Simulation summary

Tb4Ru7Si6 (No. 229) by DFT-r2SCAN (remark: 4f moments left out) → magnetic moment per atom 0.0 Bohr magnetons per atom
RHO-type zeolite SiO2 (Im-3m) by BEEF-vdW → theoretical density 1.42 g cm⁻³ [measured: SiO2 (amorphous, quartz glass): density 2210 kg/m³ (293 K)]
CaMgSiS4 (No. 62) by DFT-r2SCAN → K0 51 GPa
GaSi3C3N(11-20) (No. 160) by DFT-r2SCAN → IP 5.3 eV
LaPt3(111) (No. 221) by DFT-r2SCAN → work function 3.7 eV
monoclinic Ga2Se3 by DFT-HSE06 → calculated bandgap energy 2.1 eV [measured: band gap 1.96 eV (β, 300 K, indirect, electroabsorption)]
Ca7SnGe8F48 (No. 146) by derived from HSE06, and from the study of self-trapping (r2SCAN, with the carrier's self-interaction removed) → calculated band gap Eg less the depth of the STH state 2.49 eV
Rb2SiO3 (Cmcm) by DFT-HSE06 → calculated smallest direct gap 5.17 eV, theoretical density 3.67 g cm⁻³, energy above the convex hull of competing phases 30 meV per atom
Al4GeO8 (C2/m), (20-1) surface by DFT-r2SCAN → IP 8.4 eV
KBiO3 (Pn-3) by DFT-r2SCAN → magnetic moment per atom 0.0 Bohr magnetons per atom
SrAl2S4 (No. 66) by HSEsol → formation energy from the elements -1.6 eV atom⁻¹
Th2Ge2SiTe (No. 35) by DFT-r2SCAN → magnetic moment per atom 0.0 Bohr magnetons per atom
ScNiBN (No. 129) by DFT-r2SCAN → theoretical density 5.32 g cm⁻³, energy above the convex hull of competing phases 23 meV per atom, cohesive energy (E_coh) 6.14 eV atom⁻¹, electronic density of states at the Fermi level N(EF) 0.36 per eV per atom
C15 HfW2 by DFT-r2SCAN → theoretical density 16.62 g cm⁻³, energy above the convex hull of competing phases -166 meV per atom, cohesive energy (E_coh) 7.60 eV atom⁻¹, electronic density of states at the Fermi level N(EF) 0.36 per eV per atom [measured: density 16.8 g/cm³ (approximate)]
BaSr7Cu4(NO4)(AsO4)7 (No. 6) by r2SCAN+U → magnetic moment per atom 0.0 Bohr magnetons per atom
RhSn4 (No. 142), neutral V_Sn, μ_Sn at the Sn-rich limit by DFT-r2SCAN → E_f 1.3 eV
Ti4Au4N3 (P-6m2) by DFT-r2SCAN → calculated bandgap energy 0.0 eV
CaIn2Se4 (R-3m) by HSE06+D3 → formation energy from the elements -1.1 eV atom⁻¹
Sm4Be2Al2O11(100) (No. 5) by DFT-r2SCAN → surface energy γ 1.3 J m-2
Li2Sr3GeTe2 (No. 164) by DFT-HSE06 → calculated smallest direct gap 0.78 eV, calculated energy gap including spin-orbit interaction 0.12 eV
Sc2Te3 (No. 166), elements: metals by DFT-r2SCAN (remark: another defect is cheaper) → lowest formation energy of an AB + BA antisite defect pair 5.75 eV
CsRbAgNbS4 (No. 15) by r2SCAN+rVV10 → formation energy from the elements -1.2 eV atom⁻¹
Co5Ga4Ge (No. 19) by DFT-r2SCAN → theoretical density 8.77 g cm⁻³, energy above the convex hull of competing phases 54 meV per atom, cohesive energy (E_coh) 4.00 eV atom⁻¹, electronic density of states at the Fermi level N(EF) 0.51 per eV per atom
Mn4AlSn2Sb2 (P2/m) by DFT-r2SCAN → site magnetic moment (max.) 3.89 Bohr magnetons, magnetic polarization J 0.00 T, absolute value of the spin polarization at EF 0.00 %
ScRh3Au2 (P-3m1) by DFT-r2SCAN → cell volume per atom 16 Å3/atom
YRhZrRuTe2 (R3m) by DFT-PBEsol → elastic shear modulus 57 GPa, Young's modulus E 150 GPa
LaTmP2S2(001) (No. 62), against: TiO2 by band alignment in G0W0 (on r2SCAN's bands) (remark: 4f levels left out) → G0W0 ionization potential 5.90 eV, G0W0 electron affinity 4.88 eV, one-shot GW hole barrier ΔEv from TiO2 (rutile) -2.26 eV, G0W0 quasiparticle barrier height min(Φe, Φh) from TiO2 (rutile) -2.26 eV
Cs3In2AlTe6 (I4/mcm), (110) surface by r2SCAN+rVV10 → surface energy γ 0.3 J m-2
Bi31TcAs16TeS31 (Pm) by r2SCAN+rVV10 (remark: the magnetic order is undecided) → magnetic moment per atom 0.0 Bohr magnetons per atom
Al8O7Cl8 (P-1) by r2SCAN+rVV10 → cell volume per atom 15 Å3/atom
GaRhSe3 (R3m), (11-20) surface by r2SCAN+rVV10 → surface energy γ 0.9 J m-2
BaGaAlSe4 (I222) by the study of doping limits (r2SCAN, against HSE06's band edges) → lowest Fermi level attainable by p-type doping, referenced to the VBM 0.64 eV, E_CBM − E_pin for n-type doping 0.44 eV